Computed values

With PBEsol, we obtain for Hf2Cr3N5 (hafnium chromium nitride) (space group I4/mmm) (remark: not the ground state) a formation energy of -1.0 eV per atom.
Calculations on MoWS4 (space group P-6m2) (+1.6% biaxial strain in the (0001) plane) with rev-vdW-DF2 yield a lattice constant a of 3.219 Å, a lattice constant c of 12.28 Å, a density of 6.147 g/cm³, a mean distance to the nearest neighbour of 2.424 Å, a shortest distance from W to its first shell of neighbours of 2.427 Å and a longest distance from W to its first shell of neighbours of 2.427 Å.
Calculations on K3W4O12 (potassium tungsten oxide) (space group Im-3m) (pressurized to 12 GPa) with LDA (remark: doubtful) yield a density of states within about 0.4 eV of the Fermi level of 0.160 states/eV per atom.
Calculations on intermetallic CoNi2Cu (space group P2/m) (-0.8% uniaxial deformation along [010]) with EAM (force field) yield an energy relative to the unstrained cell of 0.488 meV/atom and a uniaxial stress, positive in tension of -1.771 GPa.
With PBE+U, we obtain for Li2NiV2O7 (lithium nickel vanadium oxide) (space group P21) a lattice constant a of 5.354 Å, a lattice constant b of 8.586 Å, a lattice constant c of 8.237 Å and a β of the conventional cell of 90.70 °.
Calculations on Mo4SSeTe6 (space group P3m1) (+0.8% biaxial strain in the (0001) plane) with HSE06 yield a theoretical band gap of 0.3 eV.
Calculations on Mn2P2O7 (space group P21/c) with LDA (remark: not the ground state) yield a theoretical band gap of 1.3 eV.
With PBE, we obtain for intermetallic TaRu2Al (space group P4/mmm) (+0.75% uniaxial deformation along [100]) a theoretical band gap of 0.0 eV.